Computed values

| formula | space group | functional | calculated energy band gap [eV] |
|---|---|---|---|
| ZrLaTe3 | C2/m, no. 12 | HSE06 | 0.00 |
| AlNaTeS | Cc, no. 9 | HSE06 | 3.66 |
| Ga4BaO7 | C2/c, no. 15 | HSE06 | 4.25 |
| Cu3La2 | Cmce, no. 64 | r²SCAN | 0.00 |
| BaHfSeS2 | P4/mmm | HSE06 | 1.26 |
| HfCrIn5 | P4/mmm | r²SCAN | 0.00 |
| Fe10O11F9 | P1, no. 1 | r2SCAN+U | 0.36 |
| Ba2Ge | Fm-3m | HSE06 | 0.35 |